crystal, space group, case, method, result
MgO, Fm-3m, "F on O's site next to Ti on Mg's site, charge 0, spin 3/2, about Cs symmetry, nucleus: Mg with 5 O at 2.03 to 2.13 Å, 2.93 Å from the atom with the most spin, mean of 2 alike", hybrid DFT (HSE06), magnesium-25 quadrupole coupling constant eQV_zz/h 4.92 MHz; EFG asymmetry parameter η 0.18; Voronoi spin population of the atom 0.090 electrons; s-orbital spin population in the atom's PAW sphere 0.010 electrons; spin-up minus spin-down p occupation in the atom's PAW sphere 0.009 electrons; d-orbital spin population in the atom's PAW sphere 0.004 electrons
4H-SiC, P6_3mc, "pair made of vanadium on the silicon site and magnesium on the silicon site, 4H polytype, charge +1, spin 1, on the hexagonal site of Si and the quasi-cubic site of Si, about Cs symmetry, nucleus: Mg with 4 C at 2.09 to 2.16 Å, part of the defect, 2.12 Å from the atom with the most spin", DD-PBE0 on HSE06 geometries, magnesium-25 quadrupole coupling constant eQV_zz/h -8.73 MHz; Voronoi spin population of the atom 0.096 electrons
diamond (C), -, "V_C–Mg_C center, charge -2, spin 1, about D3d symmetry, nucleus: Mg with 6 C at 2.06 to 2.07 Å, part of the defect, 2.06 Å from the atom with the most spin", r2SCAN on HSE06 geometries, magnesium-25 quadrupole coupling constant eQV_zz/h -10.2 MHz; Voronoi spin population of the atom 0.054 electrons
α-Al2O3, -, "Mg_Al–C_Al center, charge +1, spin 1/2, about C1 symmetry, nucleus: Mg with 6 O at 1.94 to 2.27 Å, part of the defect, 1.96 Å from the atom with the most spin", PBEsol on HSE06 geometries, magnesium-25 quadrupole coupling constant eQV_zz/h 7.85 MHz; Voronoi spin population of the atom -0.001 electrons